When V_N^{0} in SrB5C2N3 (space group Cmcm) is calculated with r2SCAN meta-GGA, the vacancy-induced change in total magnetic moment is 1 μB.
When a neutral C vacancy in TaW4C5 (space group Amm2) is calculated with r2SCAN meta-GGA, the vacancy-induced change in total magnetic moment is 0.00 μB.
When V_O^{0} in Nd2NiO4 (space group I4/mmm) is calculated with r2SCAN+U (remark: 4f moments left out), the vacancy-induced change in total magnetic moment is 0.00 μB.
When V_O^{0} in Co3Sb4O6F6 (space group R3) is calculated with r2SCAN+U, the vacancy-induced change in total magnetic moment is 0.00 μB.
We ran r2SCAN meta-GGA on a neutral Sn vacancy in HfPtSn (space group F-43m) and found that its vacancy-induced change in total magnetic moment is 0.00 μB.
We ran r2SCAN meta-GGA on V_O^{0} in CuTaO3 (space group R-3c) and found that its vacancy-induced change in total magnetic moment is 0.00 μB.
When V_Al^{0} in Ti2W2AlC3 (space group P6_3/mmc) is calculated with r2SCAN meta-GGA, the vacancy-induced change in total magnetic moment is 0.00 μB.
When V_S^{0} in YCu2ScS4 (space group P2_1/m) is calculated with r2SCAN meta-GGA, the vacancy-induced change in total magnetic moment is 0.00 μB.